Relaxed structures from a DFT study of interstitial O at the coincidence interface of Si-terminated NiSi2(111) with O-terminated α-quartz SiO2(0001)

They can include metastable forms and reference structures, such as a clean host or a free molecule. Learned potentials proposed many of the starting structures, and made any amorphous part.

A periodic cell (Ni37O49Si94), relaxed in r2SCAN with the first 33 atoms held:
180
Lattice="9.52 3.2978 0 -7.616 6.5957 0 -0.1953 -0.3357 27.5296" pbc="T T T"
Si -4.753 6.442 22.61
Si -0.022 7.899 22.603
Si -1.244 3.285 22.786
Si 3.394 4.51 22.949
O 3.27 1.289 23.214
O 0.032 6.485 23.381
O -1.68 4.636 23.582
O -0.311 2.35 23.738
O 7.643 2.522 23.679
O -5.038 5.407 23.823
O 2.839 5.8 23.769
O 3.867 3.497 24.172
Si -0.934 5.776 24.534
Si 3.783 1.877 24.675
Si 0.15 2.378 25.323
Si 2.154 5.787 25.291
Si 0.15 8.963 25.319
Si -5.512 5.615 25.396
Si 5.957 5.669 25.535
Ni -1.815 7.686 25.906
Ni 2.075 1.288 26.141
Ni 4.016 4.518 26.146
Ni 0.282 4.607 26.116
Ni 2.062 7.893 26.2
Ni -1.741 1.216 26.251
Ni -3.65 4.499 26.314
Si 5.871 3.309 26.742
Si 0.188 0.184 26.756
Si 2.116 3.443 26.841
Si -1.652 3.479 26.819
Si -3.659 6.703 26.821
Si 3.953 6.721 26.774
Si 0.157 6.785 26.802
Si -1.535 8.147 0.719
Si 4.21 4.837 0.844
Si 0.44 4.903 0.846
Si -1.491 1.604 0.925
Si 2.314 1.608 0.857
Si 2.304 8.205 0.893
Si -3.354 4.924 0.962
Ni 6.122 3.749 1.631
Ni 4.231 7.063 1.631
Ni 0.415 0.514 1.702
Ni -1.448 3.801 1.717
Ni 2.323 3.795 1.725
Ni -3.399 7.114 1.71
Ni 0.387 7.108 1.668
Si 4.224 2.695 2.432
Si -5.302 5.988 2.402
Si -1.484 6.012 2.43
Si 2.304 6.007 2.391
Si 6.142 5.974 2.384
Si 0.412 9.295 2.401
Si 0.434 2.697 2.453
Si 6.129 3.804 3.949
Si 0.422 0.519 4.009
Si -1.458 3.821 4.012
Si 2.337 3.801 4.011
Si -3.381 7.106 3.997
Si 0.424 7.121 3.969
Si 4.231 7.102 3.957
Ni 2.324 6.021 4.724
Ni 6.139 6.012 4.71
Ni 0.414 9.32 4.734
Ni 0.437 2.712 4.799
Ni 4.247 2.703 4.769
Ni -5.286 5.99 4.75
Ni -1.463 6.021 4.766
Si -1.503 1.628 5.521
Si 2.345 1.577 5.535
Si -3.374 4.907 5.511
Si 0.457 4.932 5.544
Si 4.235 4.925 5.473
Si -1.464 8.213 5.541
Si 2.323 8.209 5.502
Si 0.443 2.718 7.117
Si 4.253 2.682 7.088
Si 8.027 2.749 7.073
Si -1.409 6.061 7.098
Si 2.418 6.085 7.131
Si 6.069 6.092 7.126
Si -5.27 5.908 7.178
Ni 4.246 4.853 7.712
Ni -1.512 1.644 7.802
Ni 2.349 1.588 7.826
Ni 0.485 4.94 7.837
Ni -3.259 4.984 7.779
Ni 2.251 8.261 7.76
Ni -1.443 8.236 7.865
Si 0.422 0.514 8.554
Si -1.447 3.832 8.55
Si 2.377 3.808 8.575
Si 6.118 3.836 8.623
Si -3.342 7.124 8.606
Si 0.467 7.147 8.652
Ni 4.257 7.179 8.842
Si 4.22 5.188 9.961
Si -1.454 1.572 10.133
Si 2.454 1.637 10.197
Si -3.428 4.889 10.166
Si 0.445 4.985 10.19
Si 2.539 8.201 10.166
Si -1.416 8.295 10.291
Ni 0.509 0.535 10.778
Ni -1.446 3.795 10.774
Ni 2.362 3.899 10.826
Ni -3.258 7.105 10.845
Ni 6.07 3.907 10.886
Ni 0.533 7.224 10.921
Ni 4.36 7.359 11.439
Si 0.496 2.714 11.524
Si -3.259 2.745 11.726
Si 8.085 2.855 11.721
Si -1.353 6.037 11.679
Si 2.271 6.046 11.714
Si 4.186 2.699 11.804
Si -5.223 6.272 11.895
Ni 4.2 5.006 12.194
Si -1.282 2.978 13.068
O -5.088 6.994 13.397
Si 4.106 6.86 13.59
Si 3.273 1.814 13.8
Si 8.076 4.013 13.816
Si -0.886 5.108 13.854
O 2.958 7.703 14.39
O 2.184 2.799 14.511
O 0.621 4.995 14.522
O -0.204 0.158 14.716
O 5.192 6.44 14.744
O 6.766 4.192 14.801
O 4.446 1.527 14.875
O -1.873 5.794 14.935
Si 1.383 3.861 15.428
Si 2.549 8.878 15.435
Si 6.047 5.385 15.648
Si -2.294 7.112 15.767
O -5.629 6.173 16.109
O -0.979 7.905 16.234
O 0.292 3.02 16.297
O -2.348 2.983 16.39
O 2.408 4.672 16.383
O 1.617 8.256 16.595
O 5.049 4.649 16.67
O -3.165 6.599 17.019
Si -1.003 3.176 17.27
Si 0.177 8.195 17.318
Si 3.633 4.532 17.437
Si -4.666 6.152 17.405
O -0.898 4.646 17.924
O -4.612 4.667 18.038
O 7.447 2.987 18.07
O 3.526 3.083 18.134
O -1.038 2.081 18.449
O 0.255 6.995 18.376
O 2.404 0.653 18.457
O 3.57 5.719 18.529
Si -0.347 5.67 19.049
Si 2.991 1.974 19.184
Si 7.89 4.069 19.188
Si 4.199 7.06 19.179
O 3.025 7.939 19.823
O 0.878 5.039 19.901
O 1.746 2.562 20.015
O -1.614 6.077 19.951
O -0.443 0.183 20.087
O 4.257 1.553 20.094
O 6.607 4.415 20.122
O -4.227 3.364 20.302
Si 2.313 8.952 20.846
Si 1.114 3.767 20.877
Si -2.46 7.067 20.893
Si 5.874 5.421 21.165
O -0.364 3.462 21.443
O -3.462 6.072 21.701
O -6.099 6.445 21.718
O 1.288 8.032 21.689
O -1.417 7.945 21.777
O 4.627 4.737 21.943
O 2.132 4.005 22.097
O -2.616 2.586 22.311

A periodic cell (Ni37O48Si94), relaxed in r2SCAN with the first 33 atoms held:
179
Lattice="9.52 3.2978 0 -7.616 6.5957 0 -0.1953 -0.3357 27.5296" pbc="T T T"
Si -4.753 6.442 22.61
Si -0.022 7.899 22.603
Si -1.244 3.285 22.786
Si 3.394 4.51 22.949
O 3.27 1.289 23.214
O 0.032 6.485 23.381
O -1.68 4.636 23.582
O -0.311 2.35 23.738
O 7.643 2.522 23.679
O -5.038 5.407 23.823
O 2.839 5.8 23.769
O 3.867 3.497 24.172
Si -0.934 5.776 24.534
Si 3.783 1.877 24.675
Si 0.15 2.378 25.323
Si 2.154 5.787 25.291
Si 0.15 8.963 25.319
Si -5.512 5.615 25.396
Si 5.957 5.669 25.535
Ni -1.815 7.686 25.906
Ni 2.075 1.288 26.141
Ni 4.016 4.518 26.146
Ni 0.282 4.607 26.116
Ni 2.062 7.893 26.2
Ni -1.741 1.216 26.251
Ni -3.65 4.499 26.314
Si 5.871 3.309 26.742
Si 0.188 0.184 26.756
Si 2.116 3.443 26.841
Si -1.652 3.479 26.819
Si -3.659 6.703 26.821
Si 3.953 6.721 26.774
Si 0.157 6.785 26.802
Si -1.528 8.152 0.719
Si 4.219 4.842 0.845
Si 0.447 4.909 0.847
Si -1.482 1.61 0.926
Si 2.321 1.614 0.857
Si 2.313 8.21 0.894
Si -3.344 4.931 0.963
Ni 6.132 3.755 1.633
Ni 4.242 7.069 1.633
Ni 0.424 0.52 1.702
Ni -1.438 3.807 1.72
Ni 2.332 3.802 1.726
Ni -3.391 7.122 1.71
Ni 0.396 7.116 1.67
Si 4.234 2.703 2.435
Si -5.292 5.995 2.404
Si -1.474 6.02 2.43
Si 2.314 6.015 2.393
Si 6.153 5.98 2.386
Si 0.423 9.302 2.406
Si 0.446 2.704 2.456
Si 0.439 0.53 4.011
Si -1.44 3.832 4.015
Si 2.353 3.815 4.012
Si 6.146 3.814 3.952
Si -3.366 7.119 3.998
Si 0.44 7.134 3.971
Si 4.249 7.112 3.959
Ni 2.34 6.036 4.727
Ni 6.16 6.021 4.714
Ni 0.433 9.332 4.742
Ni 0.458 2.723 4.803
Ni 4.261 2.717 4.772
Ni -5.269 6.001 4.752
Ni -1.448 6.035 4.767
Si -1.481 1.641 5.529
Si 2.365 1.588 5.543
Si -3.356 4.919 5.514
Si 0.473 4.946 5.543
Si 4.252 4.94 5.472
Si -1.447 8.228 5.543
Si 2.343 8.224 5.512
Si 0.472 2.736 7.122
Si 4.276 2.703 7.091
Si 8.054 2.766 7.08
Si -1.39 6.08 7.099
Si 2.437 6.107 7.132
Si 6.102 6.106 7.127
Si -5.245 5.93 7.18
Ni 4.271 4.88 7.71
Ni 2.378 1.605 7.839
Ni -1.475 1.661 7.813
Ni -3.239 4.998 7.782
Ni 0.505 4.961 7.835
Ni 2.28 8.283 7.774
Ni -1.422 8.256 7.867
Si 0.455 0.533 8.579
Si 2.401 3.832 8.57
Si -1.424 3.856 8.555
Si 6.144 3.86 8.614
Si -3.312 7.136 8.627
Si 0.487 7.169 8.65
Ni 4.283 7.209 8.876
Si 4.248 5.21 9.956
Si -1.411 1.611 10.14
Si 2.494 1.66 10.2
Si -3.405 4.933 10.17
Si 0.467 5.023 10.192
Si 2.566 8.251 10.181
Si -1.394 8.333 10.289
Ni 0.552 0.579 10.813
Ni -1.422 3.836 10.777
Ni 2.389 3.937 10.819
Ni 6.102 3.962 10.87
Ni -3.213 7.136 10.873
Ni 0.554 7.257 10.915
Si 0.529 2.762 11.527
Ni 4.381 7.477 11.493
Si -3.253 2.811 11.713
Si 8.099 2.881 11.691
Si -1.311 6.07 11.709
Si 2.307 6.099 11.698
Si 4.216 2.752 11.79
Si -5.172 6.451 12.07
Ni 4.227 5.064 12.184
Si -1.268 2.982 13.05
Si 3.184 1.67 13.649
Si 4.108 6.888 13.617
Si 8.086 4.024 13.775
Si -0.821 5.075 13.86
O 2.921 7.657 14.438
O 2.16 2.628 14.511
O 0.707 4.915 14.468
O -0.174 0.165 14.651
O -3.245 7.842 14.681
O 6.778 4.18 14.767
O 5.18 6.423 14.766
O -1.747 5.697 15.03
Si 1.417 3.766 15.395
Si 2.503 8.872 15.43
Si 6.058 5.359 15.634
Si -2.321 7.038 15.717
O -5.663 6.171 16.083
O -1.089 7.965 16.187
O 0.302 2.998 16.301
O 2.468 4.578 16.321
O -2.336 2.957 16.367
O 1.523 8.309 16.57
O 5.089 4.602 16.669
O -3.199 6.574 16.981
Si -1.001 3.123 17.264
Si 0.081 8.182 17.281
Si 3.661 4.485 17.412
Si -4.697 6.141 17.384
O -0.935 4.559 17.98
O -4.655 4.653 18.007
O 7.353 2.917 18.122
O 3.55 3.048 18.13
O 0.203 6.917 18.254
O -1.044 1.986 18.399
O -5.223 7.235 18.449
O 3.564 5.69 18.484
Si -0.372 5.641 19.035
Si 2.98 1.961 19.182
Si 7.872 4.014 19.19
Si 4.191 7.025 19.152
O 3.022 7.885 19.833
O 0.868 5.061 19.906
O -1.623 6.096 19.935
O 1.731 2.577 19.988
O -0.433 0.135 20.057
O 4.226 1.543 20.117
O 6.624 4.39 20.153
O -4.214 3.332 20.256
Si 2.322 8.921 20.84
Si 1.112 3.777 20.869
Si -2.465 7.067 20.898
Si 5.878 5.415 21.162
O -0.363 3.463 21.442
O -3.454 6.064 21.714
O -6.088 6.431 21.699
O 1.293 8.023 21.697
O -1.416 7.946 21.774
O 4.626 4.747 21.945
O 2.138 4.004 22.084
O -2.621 2.599 22.308

A periodic cell (Ni37O49Si94), relaxed in r2SCAN with the first 33 atoms held:
180
Lattice="9.52 3.2978 0 -7.616 6.5957 0 -0.1953 -0.3357 27.5296" pbc="T T T"
Si -4.753 6.442 22.61
Si -0.022 7.899 22.603
Si -1.244 3.285 22.786
Si 3.394 4.51 22.949
O 3.27 1.289 23.214
O 0.032 6.485 23.381
O -1.68 4.636 23.582
O -0.311 2.35 23.738
O 7.643 2.522 23.679
O -5.038 5.407 23.823
O 2.839 5.8 23.769
O 3.867 3.497 24.172
Si -0.934 5.776 24.534
Si 3.783 1.877 24.675
Si 0.15 2.378 25.323
Si 2.154 5.787 25.291
Si 0.15 8.963 25.319
Si -5.512 5.615 25.396
Si 5.957 5.669 25.535
Ni -1.815 7.686 25.906
Ni 2.075 1.288 26.141
Ni 4.016 4.518 26.146
Ni 0.282 4.607 26.116
Ni 2.062 7.893 26.2
Ni -1.741 1.216 26.251
Ni -3.65 4.499 26.314
Si 5.871 3.309 26.742
Si 0.188 0.184 26.756
Si 2.116 3.443 26.841
Si -1.652 3.479 26.819
Si -3.659 6.703 26.821
Si 3.953 6.721 26.774
Si 0.157 6.785 26.802
Si -1.545 8.117 0.721
Si 4.201 4.801 0.842
Si 0.425 4.867 0.845
Si -1.509 1.56 0.923
Si 2.301 1.572 0.858
Si 2.291 8.161 0.893
Si -3.369 4.882 0.961
Ni 6.107 3.708 1.635
Ni 4.217 7.016 1.63
Ni 0.399 0.465 1.693
Ni -1.466 3.754 1.712
Ni 2.309 3.755 1.719
Ni -3.416 7.07 1.706
Ni 0.372 7.066 1.67
Si 0.417 2.648 2.437
Si 4.207 2.649 2.425
Si -5.319 5.936 2.396
Si 6.126 5.927 2.39
Si -1.502 5.963 2.425
Si 2.288 5.961 2.39
Si 0.395 9.248 2.403
Si 0.396 0.437 3.999
Si -1.488 3.744 4.005
Si 2.313 3.731 4.004
Si 6.103 3.735 3.951
Si -3.405 7.032 3.993
Si 0.397 7.047 3.97
Si 4.206 7.025 3.955
Ni -5.31 5.91 4.736
Ni 2.297 5.948 4.728
Ni 6.109 5.937 4.724
Ni 0.386 9.242 4.742
Ni 0.41 2.628 4.769
Ni 4.218 2.628 4.76
Ni -1.493 5.94 4.759
Si 2.314 1.494 5.517
Si -1.527 1.551 5.513
Si -3.404 4.827 5.523
Si 0.427 4.841 5.52
Si 4.202 4.841 5.473
Si -1.499 8.126 5.532
Si 2.301 8.132 5.501
Si 0.41 2.6 7.083
Si 4.211 2.562 7.078
Si -1.454 5.932 7.083
Si 2.394 5.972 7.134
Si 6.018 5.976 7.137
Si 0.371 9.235 7.075
Si -5.304 5.784 7.162
Ni 4.197 4.713 7.723
Ni -1.531 1.544 7.796
Ni 2.308 1.46 7.796
Ni 0.448 4.805 7.804
Ni -3.303 4.866 7.803
Ni 2.219 8.155 7.766
Ni -1.495 8.104 7.859
Si -1.481 3.718 8.548
Si 6.094 3.722 8.549
Si 0.381 0.408 8.554
Si 2.326 3.677 8.555
Si -3.396 7 8.62
Si 0.422 7.004 8.584
Ni 4.209 7.005 8.815
Si 4.177 4.994 10.04
Si -1.504 1.449 10.137
Si 2.361 1.488 10.139
Si 0.398 4.805 10.149
Si 2.493 8.016 10.144
Si -3.506 4.689 10.171
Si -1.482 8.112 10.252
Ni 0.455 0.378 10.801
Ni -1.494 3.65 10.788
Ni 2.31 3.726 10.805
Ni 6.018 3.756 10.78
Ni 0.482 7.021 10.829
Ni -3.375 6.933 10.895
Ni 4.272 7.031 11.415
Si 0.424 9.203 11.544
Si 4.164 2.537 11.58
Si 0.445 2.572 11.563
Si -1.414 5.886 11.608
Si 6.217 5.849 11.744
Si 2.218 5.872 11.682
Si -5.312 5.956 11.687
Ni 4.094 4.768 12.475
O 7.702 2.868 13.136
Si -1.326 2.976 13.118
Si 4.067 6.726 13.659
Si -0.939 5.212 13.839
Si 3.757 3.099 13.915
Si 8.138 4.121 14.092
O 2.907 7.63 14.417
O 0.559 5.088 14.522
O 4.672 2.022 14.726
O 2.291 3.037 14.651
O -0.013 0.268 14.783
O -1.782 6.191 14.806
O 5.301 6.642 14.75
O 6.91 4.37 15.135
Si 2.245 8.712 15.445
Si 1.321 4.027 15.502
Si -2.551 7.337 15.639
Si 6.045 5.599 15.759
O 0.861 8.131 16.049
O -3.854 6.6 16.221
O 0.214 3.108 16.267
O 2.246 4.859 16.548
O -2.441 3.228 16.584
O 4.912 4.836 16.609
O -6.277 5.71 16.665
O -1.628 7.873 16.846
Si -1.009 3.292 17.335
Si -0.126 8.215 17.327
Si -4.901 6.164 17.355
Si 3.566 4.729 17.492
O 7.493 3.072 18.033
O -0.795 4.747 17.974
O 3.547 3.286 18.206
O -4.401 4.88 18.216
O 2.458 0.84 18.308
O 0.342 7.108 18.404
O -1.012 2.152 18.469
O 3.615 5.941 18.543
Si -0.278 5.789 19.092
Si 3.003 2.095 19.158
Si 7.885 4.138 19.183
Si 4.284 7.234 19.244
O 3.071 8.109 19.817
O -1.593 6.189 19.928
O 1.724 2.632 19.979
O 0.91 5.146 19.986
O -0.494 0.258 20.143
O 4.235 1.615 20.088
O 6.566 4.492 20.067
O -4.229 3.452 20.408
Si 1.109 3.811 20.89
Si -2.478 7.128 20.885
Si 2.288 9.026 20.872
Si 5.864 5.449 21.178
O -0.374 3.493 21.439
O -3.482 6.102 21.66
O 1.277 8.044 21.668
O -6.136 6.5 21.774
O -1.436 7.973 21.803
O 4.619 4.738 21.934
O 2.129 3.983 22.117
O -2.603 2.554 22.325

A periodic cell (Ni37O49Si94), relaxed in r2SCAN with the first 33 atoms held:
180
Lattice="9.52 3.2978 0 -7.616 6.5957 0 -0.1953 -0.3357 27.5296" pbc="T T T"
Si -4.753 6.442 22.61
Si -0.022 7.899 22.603
Si -1.244 3.285 22.786
Si 3.394 4.51 22.949
O 3.27 1.289 23.214
O 0.032 6.485 23.381
O -1.68 4.636 23.582
O -0.311 2.35 23.738
O 7.643 2.522 23.679
O -5.038 5.407 23.823
O 2.839 5.8 23.769
O 3.867 3.497 24.172
Si -0.934 5.776 24.534
Si 3.783 1.877 24.675
Si 0.15 2.378 25.323
Si 2.154 5.787 25.291
Si 0.15 8.963 25.319
Si -5.512 5.615 25.396
Si 5.957 5.669 25.535
Ni -1.815 7.686 25.906
Ni 2.075 1.288 26.141
Ni 4.016 4.518 26.146
Ni 0.282 4.607 26.116
Ni 2.062 7.893 26.2
Ni -1.741 1.216 26.251
Ni -3.65 4.499 26.314
Si 5.871 3.309 26.742
Si 0.188 0.184 26.756
Si 2.116 3.443 26.841
Si -1.652 3.479 26.819
Si -3.659 6.703 26.821
Si 3.953 6.721 26.774
Si 0.157 6.785 26.802
Si -1.529 8.113 0.725
Si 4.22 4.796 0.843
Si 0.445 4.862 0.848
Si -1.483 1.555 0.925
Si 2.322 1.568 0.858
Si 2.313 8.158 0.894
Si -3.347 4.876 0.962
Ni 6.132 3.704 1.635
Ni 4.241 7.01 1.635
Ni 0.427 0.463 1.699
Ni -1.442 3.748 1.714
Ni 2.333 3.75 1.725
Ni -3.393 7.064 1.714
Ni 0.396 7.059 1.675
Si 0.443 2.644 2.445
Si 4.234 2.645 2.428
Si -5.294 5.929 2.401
Si 6.153 5.92 2.393
Si -1.477 5.955 2.428
Si 2.315 5.956 2.397
Si 0.424 9.243 2.404
Si 0.44 0.434 4.006
Si -1.447 3.733 4.01
Si 2.354 3.724 4.013
Si 6.146 3.722 3.956
Si -3.368 7.018 4.003
Si 0.438 7.036 3.978
Si 4.247 7.013 3.961
Ni -5.272 5.894 4.746
Ni 2.341 5.939 4.737
Ni 6.157 5.92 4.729
Ni 0.435 9.234 4.737
Ni 0.453 2.629 4.783
Ni 4.263 2.616 4.765
Ni -1.454 5.926 4.763
Si -1.475 1.537 5.527
Si 2.356 1.483 5.516
Si -3.36 4.811 5.525
Si 0.471 4.84 5.543
Si 4.25 4.832 5.478
Si -1.445 8.115 5.531
Si 2.341 8.119 5.521
Si 4.277 2.542 7.088
Si 0.469 2.599 7.103
Si -1.399 5.915 7.097
Si 6.089 5.953 7.149
Si 0.45 9.22 7.074
Si -5.251 5.773 7.175
Si 2.456 5.961 7.156
Ni 4.266 4.697 7.724
Ni 2.362 1.446 7.788
Ni -1.453 1.521 7.809
Ni -3.255 4.842 7.803
Ni 0.506 4.818 7.834
Ni -1.408 8.089 7.841
Ni 2.282 8.137 7.792
Si 0.459 0.383 8.602
Si -1.419 3.706 8.562
Si 2.386 3.662 8.553
Si 6.169 3.703 8.561
Si -3.322 6.988 8.594
Si 0.5 7.01 8.664
Ni 4.27 6.99 8.859
Si 4.259 4.966 10.023
Si 2.424 1.463 10.143
Si -1.379 1.435 10.151
Si -3.49 4.679 10.208
Si 0.471 4.833 10.193
Si 2.575 8.023 10.208
Si -1.349 8.113 10.235
Ni -1.436 3.662 10.792
Ni 2.361 3.697 10.787
Ni 6.152 3.746 10.797
Ni -3.272 6.952 10.844
Ni 0.569 0.359 10.855
Ni 0.575 7.056 10.943
Si 4.283 2.513 11.474
Ni 4.283 6.963 11.456
Si 0.515 2.559 11.594
Si -1.352 5.905 11.63
Si 2.325 5.831 11.749
Si 6.253 5.849 11.741
Si 8.095 2.727 11.765
Si -5.126 5.975 11.828
Ni 4.211 4.55 12.339
Si -1.293 3.01 13.077
O -4.848 5.807 13.482
Si 4.232 7.507 13.681
Si 8.035 4.054 13.811
Si -0.953 5.217 13.86
Si 3.82 3.245 14.073
O 2.81 7.623 14.505
O 4.612 1.925 14.605
O 0.533 5.104 14.564
O -0.221 0.208 14.689
O 5.275 6.697 14.658
O 2.343 3.129 14.764
O 6.74 4.309 14.822
O -1.855 6.108 14.856
Si 2.104 8.735 15.458
Si 1.272 4.055 15.567
Si 5.952 5.535 15.572
Si -2.663 7.283 15.606
O 0.726 8.118 16.031
O -3.983 6.601 16.198
O 0.164 3.08 16.254
O 4.771 4.771 16.39
O -2.494 3.021 16.498
O 2.125 4.875 16.677
O -6.449 5.828 16.686
O -1.768 7.874 16.813
Si -1.092 3.198 17.291
Si -5.017 6.167 17.34
Si -0.26 8.174 17.306
Si 3.541 4.681 17.453
O 7.38 3.014 18.045
O -0.951 4.66 17.954
O 3.558 3.219 18.137
O -4.494 4.842 18.125
O 0.222 7.027 18.331
O 2.428 0.8 18.359
O -1.054 2.076 18.441
O 3.72 5.842 18.537
Si -0.366 5.707 19.042
Si 3.011 2.074 19.148
Si 7.864 4.065 19.174
Si 4.314 7.178 19.221
O 0.86 5.095 19.91
O -1.635 6.133 19.93
O 3.088 7.992 19.853
O 1.75 2.634 19.978
O -0.462 0.169 20.058
O 4.25 1.609 20.077
O 6.595 4.425 20.123
O -4.143 3.432 20.349
Si 1.105 3.808 20.871
Si -2.479 7.112 20.881
Si 2.309 8.973 20.856
Si 5.885 5.433 21.178
O -0.37 3.479 21.438
O -3.481 6.099 21.67
O -6.124 6.479 21.747
O 1.284 8.035 21.679
O -1.426 7.958 21.785
O 4.615 4.763 21.931
O 2.126 4.017 22.094
O -2.603 2.553 22.338

A periodic cell (Ni37O49Si94), relaxed in r2SCAN with the first 33 atoms held:
180
Lattice="9.52 3.2978 0 -7.616 6.5957 0 -0.1953 -0.3357 27.5296" pbc="T T T"
Si -4.753 6.442 22.61
Si -0.022 7.899 22.603
Si -1.244 3.285 22.786
Si 3.394 4.51 22.949
O 3.27 1.289 23.214
O 0.032 6.485 23.381
O -1.68 4.636 23.582
O -0.311 2.35 23.738
O 7.643 2.522 23.679
O -5.038 5.407 23.823
O 2.839 5.8 23.769
O 3.867 3.497 24.172
Si -0.934 5.776 24.534
Si 3.783 1.877 24.675
Si 0.15 2.378 25.323
Si 2.154 5.787 25.291
Si 0.15 8.963 25.319
Si -5.512 5.615 25.396
Si 5.957 5.669 25.535
Ni -1.815 7.686 25.906
Ni 2.075 1.288 26.141
Ni 4.016 4.518 26.146
Ni 0.282 4.607 26.116
Ni 2.062 7.893 26.2
Ni -1.741 1.216 26.251
Ni -3.65 4.499 26.314
Si 5.871 3.309 26.742
Si 0.188 0.184 26.756
Si 2.116 3.443 26.841
Si -1.652 3.479 26.819
Si -3.659 6.703 26.821
Si 3.953 6.721 26.774
Si 0.157 6.785 26.802
Si -1.547 8.143 0.719
Si 4.196 4.83 0.841
Si 0.421 4.899 0.845
Si -1.513 1.599 0.923
Si 2.298 1.604 0.857
Si 2.287 8.193 0.892
Si -3.375 4.919 0.96
Ni 6.104 3.743 1.63
Ni 4.213 7.05 1.628
Ni 0.394 0.504 1.685
Ni -1.474 3.796 1.711
Ni 2.302 3.791 1.718
Ni -3.42 7.11 1.705
Ni 0.369 7.101 1.671
Si 0.409 2.689 2.432
Si 4.203 2.691 2.422
Si -5.324 5.976 2.387
Si -1.508 6.005 2.425
Si 2.284 6 2.391
Si 6.121 5.965 2.386
Si 0.392 9.288 2.399
Si 6.097 3.795 3.946
Si 0.388 0.504 3.991
Si -1.502 3.811 4.003
Si 2.302 3.796 4.002
Si -3.413 7.099 3.991
Si 0.391 7.109 3.971
Si 4.199 7.086 3.953
Ni -5.319 5.976 4.721
Ni 2.292 6.013 4.729
Ni 6.101 5.996 4.72
Ni 0.383 9.31 4.734
Ni 0.391 2.699 4.762
Ni 4.209 2.7 4.755
Ni -1.504 6.012 4.762
Si -1.537 1.618 5.518
Si 2.299 1.568 5.495
Si -3.415 4.892 5.51
Si 0.417 4.914 5.516
Si 4.196 4.911 5.482
Si -1.505 8.205 5.524
Si 2.295 8.203 5.495
Si 0.387 2.701 7.075
Si 4.198 2.668 7.07
Si 7.984 2.735 7.065
Si -5.31 5.884 7.144
Si -1.466 6.031 7.088
Si 2.388 6.067 7.136
Si 6.012 6.061 7.135
Ni 4.192 4.815 7.74
Ni -1.544 1.634 7.807
Ni 2.283 1.566 7.763
Ni 0.439 4.912 7.8
Ni -3.318 4.952 7.785
Ni -1.503 8.219 7.845
Ni 2.224 8.255 7.759
Si -1.49 3.82 8.546
Si 2.312 3.775 8.543
Si 0.37 0.506 8.556
Si 6.082 3.827 8.581
Si -3.416 7.106 8.554
Si 0.417 7.119 8.569
Ni 4.201 7.107 8.846
Si -1.52 1.556 10.143
Si 2.312 1.606 10.1
Si 0.397 4.946 10.141
Si 4.155 5.098 10.063
Si 2.492 8.139 10.143
Si -3.559 4.781 10.168
Si -1.501 8.266 10.234
Ni 0.437 0.497 10.806
Ni -1.508 3.786 10.791
Ni 2.28 3.837 10.788
Ni 5.998 3.884 10.838
Ni -3.429 7.051 10.799
Ni 0.475 7.202 10.803
Si -1.485 6.032 11.415
Si 4.123 2.618 11.544
Ni 4.238 7.112 11.482
Si 0.431 2.691 11.561
Si 7.98 2.823 11.69
Si 2.19 5.982 11.685
Si -5.321 6.06 11.671
Si -3.331 2.685 11.759
Ni 4.03 4.777 12.5
O -1.095 6.173 12.995
Si -1.363 3.051 13.088
Si 4.039 6.661 13.736
Si 8.067 4.035 13.77
Si 3.771 2.979 13.901
Si -1.01 5.105 14.209
O 2.887 7.543 14.522
O -0.173 0.095 14.569
O 4.68 1.804 14.614
O 2.316 2.928 14.667
O 6.807 4.205 14.829
O 0.504 4.949 14.786
O 5.273 6.537 14.827
O -1.953 5.845 15.287
Si 2.108 8.655 15.421
Si 1.393 3.874 15.617
Si 6.088 5.405 15.676
Si -2.683 7.228 15.725
O 0.704 8.073 15.984
O -4.112 6.72 16.251
O -2.279 2.943 16.447
O 0.382 2.914 16.458
O 5.042 4.637 16.636
O 2.376 4.755 16.555
O -6.514 5.799 16.686
O -1.778 7.884 16.89
Si -0.24 8.16 17.3
Si -0.959 3.131 17.366
Si -5.094 6.131 17.371
Si 3.677 4.559 17.502
O 7.442 3.009 18.018
O -0.853 4.621 17.968
O -4.545 4.765 18.071
O 3.561 3.094 18.161
O 0.26 7.017 18.324
O 2.354 0.691 18.479
O -1.062 2.074 18.564
O 3.709 5.743 18.584
Si -0.335 5.707 19.051
Si 2.969 1.998 19.195
Si 7.879 4.012 19.208
Si 4.326 7.099 19.211
O -1.636 6.13 19.901
O 3.128 7.91 19.9
O -0.436 0.091 20.049
O 1.72 2.631 19.986
O 0.88 5.124 19.953
O 4.208 1.563 20.132
O 6.605 4.322 20.171
O -4.071 3.373 20.29
Si 1.104 3.814 20.886
Si -2.475 7.078 20.891
Si 2.337 8.919 20.865
Si 5.905 5.392 21.175
O -0.375 3.493 21.441
O -3.462 6.066 21.7
O -6.11 6.468 21.733
O 1.303 8.01 21.704
O -1.415 7.943 21.77
O 4.609 4.771 21.927
O 2.128 3.997 22.108
O -2.595 2.536 22.336
